Q: What does DFT (r2SCAN) give for BaSF in Cmce?
A: The bulk modulus is 52 GPa.

Task: estimate the r2SCAN+rVV10 result for Bi2Au3K2Cs in P6_3/mmc.
Answer: bulk modulus 19 GPa

Q: What does r2SCAN+rVV10 give for Ag6Ge in P6_3/m?
A: The bulk modulus is 109 GPa.

Task: estimate the DFT (r2SCAN) result for NaGeNbO5 in C2/c.
Answer: bulk modulus 87 GPa